DFT results

With HSE06 + spin-orbit coupling, we obtain for Al2Sr3P4 (#15) an equilibrium electron-hole pair density of the undoped crystal at 900 K of 3.2e+14 per cm³.
With r2SCAN + spin-orbit coupling, we obtain for ZnBeSi2P4 (#82) an equilibrium electron-hole pair density of the undoped crystal at 900 K of 9.8e+15 per cm³.
Calculations on Rh3ScC (#221) with r2SCAN + spin-orbit coupling (remark: The undoped crystal's own electrons and holes change the coefficient by 10 μV/K or more up to 10²⁰ per cm³ at 300 K, up to 10²¹ at 600 K and up to 10²¹ at 900 K, and the second set's often at heavier doping and lower temperature too. Those values hang on the overlap, and on giving electrons and holes the same relaxation time. r2SCAN can close a real gap. HSE06 gives these bands no gap) yield an equilibrium electron-hole pair density of the undoped crystal at 300 K of 1.4e+20 per cm³, an equilibrium electron-hole pair density of the undoped crystal at 600 K of 2.8e+20 per cm³ and an equilibrium electron-hole pair density of the undoped crystal at 900 K of 4.9e+20 per cm³.
Calculations on Ba4SbPO (#107) with r2SCAN + spin-orbit coupling (remark: The undoped crystal's own electrons and holes change the coefficient by 10 μV/K or more up to 10¹⁸ per cm³ at 900 K, and the second set's often at heavier doping and lower temperature too. Those values hang on the gap, and on giving electrons and holes the same relaxation time. r2SCAN usually makes a gap too narrow. HSE06 gives these bands a gap of 1.07 eV) yield an equilibrium electron-hole pair density of the undoped crystal at 600 K of 7.1e+15 per cm³ and an equilibrium electron-hole pair density of the undoped crystal at 900 K of 2.4e+17 per cm³.
With HSE06 + spin-orbit coupling, we obtain for BiOS (I4/mmm) an equilibrium electron-hole pair density of the undoped crystal at 600 K of 1.6e+16 per cm³ and an equilibrium electron-hole pair density of the undoped crystal at 900 K of 5.5e+17 per cm³.
With r2SCAN + spin-orbit coupling, we obtain for layered LiRhO2 (R-3m) an equilibrium electron-hole pair density of the undoped crystal at 900 K of 1.8e+16 per cm³.
With r2SCAN + spin-orbit coupling, we obtain for ordered HgTe0.25S0.75 (#31) (remark: The undoped crystal's own electrons and holes change the coefficient by 10 μV/K or more up to 10¹⁹ per cm³ at 300 K, up to 10²⁰ at 600 K and up to 10²⁰ at 900 K, and the second set's often at heavier doping and lower temperature too. Those values, of which some even have their sign reversed, hang on the gap, and on giving electrons and holes the same relaxation time. r2SCAN usually makes a gap too narrow) an equilibrium electron-hole pair density of the undoped crystal at 300 K of 1.6e+18 per cm³, an equilibrium electron-hole pair density of the undoped crystal at 600 K of 5.6e+18 per cm³ and an equilibrium electron-hole pair density of the undoped crystal at 900 K of 1.3e+19 per cm³.
Calculations on MoLaN3 (#161) with r2SCAN + spin-orbit coupling (remark: The undoped crystal's own electrons and holes change the coefficient by 10 μV/K or more up to 10¹⁸ per cm³ at 900 K, and the second set's often at heavier doping and lower temperature too. Those values hang on the gap, and on giving electrons and holes the same relaxation time. r2SCAN usually makes a gap too narrow. HSE06 gives these bands a gap of 1.91 eV) yield an equilibrium electron-hole pair density of the undoped crystal at 900 K of 1.2e+17 per cm³.